TaMo₂TiSi₄ (Pmm2), neutral antisite Mo on the Ti sublattice (Mo_Ti), relative to the pure elements, supercell of 32 atoms by PET-OMat-S (machine-learned potential) -> formation energy 0.76 eV
W₂Ti₂C₃ (R3m) by DFT (r2SCAN) -> lattice constant a 3.049 Å, lattice constant c 29.61 Å
TaMoVO₆ (P4̄2₁m) by DFT-PBEsol -> lowest optical phonon at the zone centre (negative if imaginary) 107.7 cm⁻¹
PbMgSe₂ (P1̄) by DFT (LDA) -> computed widest gap near the Fermi level 0.542 eV, computed gap between filled and empty levels 0.542 eV
Cu₅Rh (Cmmm), (100) surface, film 5.5 angstroms in thickness by DFT (r2SCAN) -> mean distance to the nearest neighbour 2.497 Å, distance between the film's outermost nuclei 3.815 Å, shortest distance between two atoms 2.474 Å
CuWTi, slab cut parallel to the (100) plane, roughly 8 angstroms thick, using the ordered phase's crystallographic axes, outermost copper atoms replaced by silver by hybrid DFT (HSE06) -> computed band gap 0.00 eV
Cr4GeC2P (P-6m2), Se substituting for P, 1 in 4 by DFT (r2SCAN) -> substitution energy 0.42 eV
GaAuMg₂Sr (I4mm), (100) surface, film 6.6 angstroms in thickness by r2SCAN+SOC -> surface energy 0.89 J/m2